Calculated properties

Experimentally, MgS (Fm-3m) has an electronic permittivity of 5.1 (rock salt) and a refractive index of 2.271 (at 589 nm, 298 K). Calculations on rock salt magnesium sulfide [Fm-3m] with PBEsol yield an average ε∞ of 5.537, a n_avg (long-wavelength limit, mean over directions) of 2.353 and a birefringence (ne − no) of 0.000. In the lab, CaF2 (Fm-3m) shows a size of the birefringence of 0.0025 (evaporated film, from columnar microstructure, optic axis normal to film). In the lab, CaF2 (fluorite, Fm-3m) shows an electronic permittivity of 2.06 (above 10^12 Hz) and a refractive index of 1.4339 (at 589 nm). With LDA, we obtain for calcium fluoride (CaF2) [P4_2/mnm] an average ε∞ of 2.170, a n_avg (long-wavelength limit, mean over directions) of 1.473 and a birefringence (ne − no) of 0.037.